{"formula": "As2Te3(100) (C2/m)/Ba3V2O8(0001) (R-3m) heterojunction", "xc": "r2SCAN+rVV10 with HSE06 band edges", "VBO (As2Te3 − Ba3V2O8) [eV]": 1.38, "CBO (As2Te3 − Ba3V2O8) [eV]": -3.30}
{"formula": "Fd-3m La2Hf2O7(110) on Cmcm Ta3N5(001)", "xc": "r2SCAN+rVV10 with HSE06 band edges", "VBO (La2Hf2O7 − Ta3N5) [eV]": -1.34, "CBO (La2Hf2O7 − Ta3N5) [eV]": 2.33}
{"formula": "F-43m ZnSe(110) on I41/a SrZnF4(001), fit 2", "xc": "r2SCAN+rVV10 with HSE06 band edges", "VBO (ZnSe − SrZnF4) [eV]": 4.01, "CBO (ZnSe − SrZnF4) [eV]": -1.30}
{"formula": "BiOCl(001) (P4/nmm)/InN(10-10) (P63mc) heterojunction", "xc": "r2SCAN+rVV10 with HSE06 band edges", "VBO (BiOCl − InN) [eV]": -2.83, "CBO (BiOCl − InN) [eV]": -0.153}
{"formula": "NaLuS2(10-14) (R-3m)/KBiS2(10-11) (R-3m) heterojunction", "xc": "r2SCAN+rVV10 with HSE06 band edges", "VBO (NaLuS2 − KBiS2) [eV]": -0.319, "CBO (NaLuS2 − KBiS2) [eV]": 1.24}
{"formula": "C2/c V2Se9(110) on P-4m2 InGaAs2(001) [zincblende (100)]", "xc": "r2SCAN+rVV10 with HSE06 band edges", "VBO (V2Se9 − InGaAs2) [eV]": -0.402, "CBO (V2Se9 − InGaAs2) [eV]": 0.573}
{"formula": "P-421m BaSe3(001) on P21/c TaON(100)", "xc": "r2SCAN+rVV10 with HSE06 band edges", "VBO (BaSe3 − TaON) [eV]": 1.02, "CBO (BaSe3 − TaON) [eV]": -0.200}
{"formula": "Ba3Nb2O8(01-12) (R-3m)/Bi2Al4O9(100) (Pbam) heterojunction", "xc": "r2SCAN+rVV10 with HSE06 band edges", "VBO (Ba3Nb2O8 − Bi2Al4O9) [eV]": -0.926, "CBO (Ba3Nb2O8 − Bi2Al4O9) [eV]": 1.40}
{"formula": "SrZn2P2(0001) (P-3m1)/Ta3N5(023) (Cmcm) heterojunction", "xc": "r2SCAN+rVV10 with HSE06 band edges", "VBO (SrZn2P2 − Ta3N5) [eV]": 1.20, "CBO (SrZn2P2 − Ta3N5) [eV]": 0.409}
{"formula": "P2/c Lu2WO6(001) on Ama2 Sr2GeSe4(100), fit 2", "xc": "r2SCAN+rVV10 with HSE06 band edges", "VBO (Lu2WO6 − Sr2GeSe4) [eV]": -2.84, "CBO (Lu2WO6 − Sr2GeSe4) [eV]": -0.727}
{"formula": "Li2S(111) (Fm-3m)/GdVO4(110) (I41/amd) heterojunction", "xc": "r2SCAN+rVV10 with HSE06 band edges", "remark": "4f levels left out", "VBO (Li2S − GdVO4) [eV]": 2.96, "CBO (Li2S − GdVO4) [eV]": 2.83}
{"formula": "Fm-3m LiI(100) on Fm-3m YN(100)", "xc": "r2SCAN+rVV10 with HSE06 band edges", "VBO (LiI − YN) [eV]": -1.72, "CBO (LiI − YN) [eV]": 2.18}